Calculated properties

## α-cristobalite SiO2(101) with 4.9 single silanols per nm², band of the skeletal bend at N bonded to two C and Hf (mixed with the Hf-N stretch of N bonded to two C and Hf; rock of CH3 bonded to N; one mode per cell) at the reacting site after the step O-H* + HfCp(NMe2)3 → O-Hf(NMe2)3* + CpH, 1.6 nm² cell
GGA-PBEsol results
remark: not checked against measurements; the product may have lower forms
IIR per cell (E ⊥ surface): 0.1 km/mol